Calculated properties

HSE06 with spin–orbit coupling predicts that electrons in Mg2PN3 (space group Cmc21) has a max. power factor/τ (Seebeck magnitude ≥ 100 μV/K, T = 300 K) of 2.6 ×10¹⁰ W/(m K² s) and a max. power factor/τ (Seebeck magnitude ≥ 100 μV/K, T = 600 K) of 37 ×10¹⁰ W/(m K² s).
HSE06 with spin–orbit coupling gives electrons in InTeS (space group P21/c) a highest power factor normalised by the relaxation time at room temperature of 5.1 ×10¹⁰ W/(m K² s), a highest power factor normalised by the relaxation time at 600 K of 15 ×10¹⁰ W/(m K² s) and a highest power factor normalised by the relaxation time at 900 K of 25 ×10¹⁰ W/(m K² s).